Calculated properties

Task: estimate the HSE06 (relaxed in HSE06) result for F on O's site in amorphous InGaZnO4 of low density (5.53 g/cm³) (at an O site originally bonded to Zn at 1.96 Å, In at 2.05 Å, In at 2.07 Å) (remark: a learned potential made the glass; not checked against measurements; one site in one model).
Answer: Fermi level, counted upwards from the conduction band minimum, at which the ion takes two electrons and parts into a neutral O vacancy and a distant ion (charge +1) 0.25 eV

Task: estimate the HSE06 (relaxed in HSE06) result for Cl on O's site in amorphous Ga-Zn oxide (Ga:Zn = 1:1) (at an O site originally bonded to Ga at 1.84 Å, Ga at 1.86 Å, Zn at 1.94 Å) (remark: a learned potential made the glass; not checked against measurements; one site in one model; includes a lasting rearrangement of the glass).
Answer: Fermi level, counted upwards from the conduction band minimum, at which the ion takes two electrons and parts into a neutral O vacancy and a distant ion (charge +1) 0.07 eV

Task: estimate the DFT-r2SCAN result for fluorine substituting for oxygen in amorphous indium gallium zinc oxide (In:Ga:Zn = 1:1:2) (where the host O atom was bonded to Zn at 1.94 and 2.00 Å, to In at 2.12 Å and to Ga at 2.14 Å) (remark: a learned potential made the glass; not checked against measurements; one site in one model; includes a lasting rearrangement of the glass).
Answer: Fermi level, counted upwards from the conduction band minimum, at which the ion takes two electrons and parts into a neutral O vacancy and a distant ion (charge +1) 0.48 eV

Task: estimate the HSE06 (relaxed in HSE06) result for fluorine substituting for oxygen in amorphous indium gallium zinc oxide (In:Ga:Zn = 10:1:1) (3-fold O site, pre-defect bonds to In of 2.01/2.12/2.14 Å) (remark: a learned potential made the glass; not checked against measurements; one site in one model).
Answer: Fermi level, counted upwards from the conduction band minimum, at which the ion takes two electrons and parts into a neutral O vacancy and a distant ion (charge +1) 0.54 eV

Q: What does HISS give for F on O's site in amorphous Ga2O3 (at an O site originally bonded to Ga at 1.90 Å, Ga at 1.90 Å, Ga at 1.98 Å) (remark: a learned potential made the glass; not checked against measurements; one site in one model)?
A: The Fermi level, counted upwards from the conduction band minimum, at which the ion takes two electrons and parts into a neutral O vacancy and a distant ion (charge +1) is -0.35 eV.

Task: estimate the HISS result for Cl-doped amorphous In-Zn-O (one Cl_O, In:Zn = 1:3) (on a fourfold-coordinated O site with Zn (1.92, 2.15 Å) and In (2.17, 2.43 Å) neighbors in the defect-free host) (remark: a learned potential made the glass; not checked against measurements; one site in one model; includes a lasting rearrangement of the glass).
Answer: Fermi level, counted upwards from the conduction band minimum, at which the ion takes two electrons and parts into a neutral O vacancy and a distant ion (charge +1) 0.54 eV

Task: estimate the DFT-HSE06 result for Cl-doped amorphous Ga-Zn-O (one Cl_O, Ga:Zn = 2:1) (3-fold O site, pre-defect bonds to Ga of 1.84/1.86/1.87 Å) (remark: a learned potential made the glass; not checked against measurements; one site in one model).
Answer: Fermi level, counted upwards from the conduction band minimum, at which the ion takes two electrons and parts into a neutral O vacancy and a distant ion (charge +1) -0.59 eV

Task: estimate the DFT-HSE06 result for Cl-doped amorphous In-Zn-O (one Cl_O, In:Zn = 1:2) (parent site O, CN = 3: Zn (1.88 Å), In (2.03 Å), In (2.05 Å)) (remark: a learned potential made the glass; not checked against measurements; one site in one model; includes a lasting rearrangement of the glass).
Answer: Fermi level, counted upwards from the conduction band minimum, at which the ion takes two electrons and parts into a neutral O vacancy and a distant ion (charge +1) 0.36 eV